DFT results

## O6Pb2SnZr (Pmm2)
GGA-PBEsol results
volume: 14.1 Å³/atom

## GeNi2Pd2Si3 (Pm)
GGA-PBEsol results
lattice constant a: 5.401 Å
lattice constant b: 3.420 Å
lattice constant c: 5.883 Å
density: 7.442 g/cm³
mean distance to the nearest neighbour: 2.349 Å
β of the conventional cell: 90.03 °

## Li2TiO3 (C2/c)
GGA-PBE results
mean electron mass: 1.02 m_e

## KLaTi2O6 (Amm2), +1.2% shear strain between [001] and [100]
GGA-PBE results
mean distance to the nearest neighbour: 2.062 Å
shortest distance from Ti to its first shell of neighbours: 1.893 Å
longest distance from Ti to its first shell of neighbours: 2.091 Å

## AsCa3I3 perovskite
LDA results
volume: 32.1 Å³/atom

## AuGe3La2Si3 (Amm2), at 2 gigapascals
GGA-PBEsol results
volume: 20.5 Å³/atom

## Sc2GaAlO6 (Cm)
SCAN results
calculated smallest direct gap: 3.406 eV

## Bi2O6Sr (P-31m), -3% uniaxial strain parallel to [0001]
HSE06@PBE results
calculated smallest direct gap: 2.796 eV

## RbGeI3 (Pm-3m)
HSE06@PBE results
calculated smallest direct gap: 0.746 eV

## Ag3Pt (Pm-3m), +0.75% (001) biaxial strain
r²SCAN results
density of states within about 0.2 eV of the Fermi level: 0.256 states/eV per atom
mean Fermi velocity: 9.428 10⁵ m/s
energy relative to the unstrained cell: 0.304 meV/atom
mean in-plane stress, positive in tension: 0.542 GPa

## CuPt (Pm-3m), at 12 gigapascals
LAK results
density of states within about 0.2 eV of the Fermi level: 0.926 states/eV per atom
mean Fermi velocity: 3.414 10⁵ m/s

## Ag3Ni3Sb2 (P4mm)
GGA-PBE results
density of states within about 0.2 eV of the Fermi level: 0.715 states/eV per atom

## NbSSe (P-6m2), uniaxial [0001] strain of +3%, laterally clamped
LDA results
energy relative to the unstrained cell: 3.406 meV/atom
uniaxial stress, positive in tension: 1.605 GPa

## OZn
PBE+D3(BJ) results
remark: doubtful
mean electronic relative permittivity: 5.371
experimental value: electronic permittivity 3.72

## Br4Cd3F2 (I4/mmm)
SevenNet-0 (machine-learned potential) results
elastic constant C44: 2.67 GPa

## C15 Bi2K
r²SCAN results
remark: doubtful
density of states within about 0.2 eV of the Fermi level: 0.609 states/eV per atom